the reaction Cu(P(CH3)3)(acac)* → Cu(acac)* + P(CH3)3* on Al/Cu-terminated η2-CuAl(001) (axes b < c < a) (acac: acetylacetonate) was studied in rev-vdW-DF2 (remark: this method missed its lab check), where its barrier height from the adsorbed reactant to the transition state equals 0.76 eV and its transition-state energy relative to the gas-phase reactant equals -2.50 eV. the loss of one H atom from adsorbed Hf(NH3)F to the Hf/N-terminated HfN(100) surface, leaving Hf(NH2)F* and H* was studied in rev-vdW-DF2 (remark: this method missed its lab check; the barrier may be too low, as DFT didn't follow the whole path), where its barrier height from the adsorbed reactant to the transition state equals 0.21 eV. Within rev-vdW-DF2, the reaction Ru(C2H5)Cp(CO)2* → Ru(C2H5)Cp(CO)* + CO* on Ru(10-15) precovered with 8.9 CO per nm² (cell cross-section 1.69 nm^2) (remark: this method missed its lab check on clean surfaces' barriers) is found to have a barrier height from the adsorbed reactant to the transition state of 0.81 eV. Within r²SCAN+rVV10//rev-vdW-DF2, the reaction Ru(Cp)* → Ru* + (Cp)* on Al/Ru-terminated RuAl(110) (remark: the same calculation in rev-vdW-DF2 missed its lab check; a much lower path may exist; DFT didn't follow the whole path; the slab's lower magnetic state isn't used) is found to have a barrier height from the adsorbed reactant to the transition state of 1.59 eV.